DFT results

| crystal | space group | method | result |
|---|---|---|---|
| Au6Pd2Pt | C2/m, #12 | r²SCAN | mean Bader charge (Pd) 0.07 e; mean Bader charge (Pt) -0.08 e; mean Bader charge (Au) -0.01 e |
| Cl7In2Mg2Rb | C2/m, #12 | r²SCAN+rVV10 | field gradient Vzz (Rb) 0.55 ×10²¹ V/m²; field gradient's asymmetry (Rb) 0.25; quadrupole coupling size (Rb) 1.76 MHz; highest NQR line (Rb) 0.889 MHz; field gradient Vzz (Mg) -0.30 ×10²¹ V/m²; field gradient's asymmetry (Mg) 0.03 |
| In2Ta3S6 | R32 | r²SCAN | absorption of a small sphere in water (400 to 700 nm) 8.9 μm²/μm³; absorption of a small sphere in water (700 to 1350 nm) 2.2 μm²/μm³ |
| BaRhAuP | P4/nmm | r²SCAN | mean Bader charge (Ba) 1.26 e; mean Bader charge (Rh) -0.19 e; mean Bader charge (Au) -0.49 e; mean Bader charge (P) -0.58 e |
| GaMnRhZn | F-43m, #216 | r²SCAN | states at the Fermi level 0.36 per eV per atom |
| Ac2Br2CdN2 | C2/m, #12 | r²SCAN+rVV10 | electron density of states mass 0.39 m_e; effective density of conduction states at 300 K 6.1e+18 per cm³; distance to the next conduction band 0.73 eV; hole mass 2.3 m_e; hole density of states mass 8.2 m_e; effective density of valence states at 300 K 5.9e+20 per cm³ |
| Ca3Ge3Ni | C2/m, #12 | r²SCAN | colour CIELAB (L*) 71; colour CIELAB (a*) 0.00; colour CIELAB (b*) -2; colour CIELAB (C*) 2 |
| AsBaMgSbSr | Cmc2_1, #36 | r²SCAN+rVV10 | field gradient Vzz (Sb) -8.24 ×10²¹ V/m²; field gradient's asymmetry (Sb) 0.06; quadrupole coupling size (Sb) 108 MHz; highest NQR line (Sb) 32.5 MHz; field gradient Vzz (As) 8.38 ×10²¹ V/m²; field gradient's asymmetry (As) 0.56 |
| CRuSc2Zn | P4/mmm, #123 | r²SCAN | energy of formation -0.53 eV/atom |
| BaCaS3Zn | Cmcm, #63 | HSE06 | calculated least direct gap 3.29 eV; calculated band gap with spin-orbit coupling 3.11 eV |
| MgN8Na4U3 | R-3m, #166 | r²SCAN shifted to the HSE06 gap with spin–orbit coupling | refractive index at long wavelengths 2.48; electronic permittivity 6.13; refractive index at 589 nm 2.66; birefringence at long wavelengths 0.475; birefringence at 589 nm 0.587; onset of direct absorption at 1 per μm 2.64 eV |
| TiVAs | Pnma | r²SCAN | electrons per atom (filled shells, As 4p) 3.8; band centre from the Fermi level (filled shells, As 4p) -4.76 eV |
| Eu4OSb2 | I4/mmm, #139 | r²SCAN+rVV10 | mean Bader basin volume (Eu) 21.5 Å³; mean Bader basin volume (Sb) 48.0 Å³; mean Bader basin volume (O) 13.9 Å³ |
| AuSSc2 | Cmcm, #63 | r²SCAN | volume 19.2 Å³/atom |
| Ce3CrRb3Se8 | R-3m, #166 | r²SCAN+rVV10 | plasma frequency 0.12 eV; rms Fermi velocity 0.11 ×10⁵ m/s; resistivity times mean free path 540 ×10⁻¹⁶ Ω m²; lowest plasma frequency 0.01 eV; highest plasma frequency 0.14 eV; resistivity times mean free path along best axis 366 ×10⁻¹⁶ Ω m² |
| AsHfSi | P4/nmm, #129 | r²SCAN | elastic constant (C11) 253 GPa; elastic constant (C12) 70.7 GPa; elastic constant (C13) 69.0 GPa; elastic constant (C33) 258 GPa; elastic constant (C44) 65.2 GPa; elastic constant (C66) 133 GPa |